Simulation summary

Compound & Symmetry & System & Theory & Remark & Result \\
\hline
beta-Ga2O3 & C2/m & Fe on Ga's site, octahedral Ga site, charge +1, 2 unpaired electrons, no free-carrier scattering, 1e20 defects/cm³, averaged over directions & PBEsol (partly with r2SCAN force constants) + T-matrix and Boltzmann transport & the same calculation in r2SCAN missed its lab check on dopants that give free carriers; the defect's scattering is probably a little low; leaves out scattering by the defect's spin or reorientation; the change in the bonds probably reaches beyond the atoms calculated; sensitive to a small gap between the defect's levels & LTC at room temperature with a 20 nm boundary MFP 5.49 W/m·K; LTC at room temperature with a 100 nm boundary MFP 8.89 W/m·K; LTC at room temperature with a 1000 nm boundary MFP 13.4 W/m·K \\
4H-CSi & P6$_{3}$mc, no. 186 & Al$_{\mathrm{C}}$ center, 4H polytype, hexagonal (h) C site, charge +3, 2 unpaired electrons, Al relaxed off the site, like an interstitial beside a vacancy, no free-carrier scattering, averaged over directions & r2SCAN + T-matrix and Boltzmann transport & this method missed its lab check on dopants that give free carriers; the defect's scattering is probably a little low; leaves out scattering by the defect's spin or reorientation; rough, as it's largely extrapolated to long waves & lattice thermal conductivity at room temperature for a defect concentration of 1 × 10²¹ cm⁻³ 61.8 W/m·K \\
monoclinic HfO$_{2}$ & P2$_{1}$/c, no. 14 & Cr$_{\mathrm{Hf}}$ center, charge -1, 3 unpaired electrons, no free-carrier scattering, 1e20 defects/cm³, averaged over directions & r2SCAN + T-matrix and Boltzmann transport & this method missed its lab check on dopants that give free carriers; the defect's scattering is probably a little low; leaves out scattering by the defect's spin or reorientation; the host's anharmonic force constants fit less well than usual & κ$_{lat}$ at room temperature with the defect modeled as a pure force-constant perturbation 11.9 W/m·K \\